crystal	space group	method	remark	E_f [eV/atom]
TiMoPt6	P4/mmm	DFT-HSE06	doubtful: it includes the strain energy of another functional's geometry	-0.59
PTeS2	P1	rVV10	-	-0.10
RhPdZnGe	P4mm	PET-OMat-S (machine-learned potential)	-	-0.42
HfAuGa	P-6m2	r2SCAN+SOC	doubtful: it relaxed to a cell whose proportions differ from the given one's by over 8%	-0.61
NbTiSi	Fmmm	DFT-PBEsol	-	-0.70
KMgCuSe2	P2/c	DFT (LDA)	doubtful: it includes the strain energy of another functional's geometry	-0.84
Ga3Al2P3Sb2	Imm2	r2SCAN+D3(BJ)	-	-0.41
SrCdIn	C2/m	r2SCAN+SOC	-	-0.52
Mg2CdZnO4	R3m	DFT-r2SCAN	-	-2.14
InAl3P2As2	P3m1	DFT-PBEsol	-	-0.41
LaPtP	P-6m2	RPA@r2SCAN	-	-1.41
Zr3NbC2N2	P-6m2	PET-OMAD-S (machine-learned potential)	-	-1.32
Hg5S2SeTe2	C2/m	PET-OMat-S (machine-learned potential)	-	0.01
ScSeF	C2/m	DFT (LDA)	doubtful: it includes the strain energy of another functional's geometry	-2.72
Ti2Pt2PbSi	R3m	vdW-DF-cx	-	-0.66
Hf2ZrTiN4	Pmmm	DFT (LDA)	doubtful: it includes the strain energy of another functional's geometry	-2.16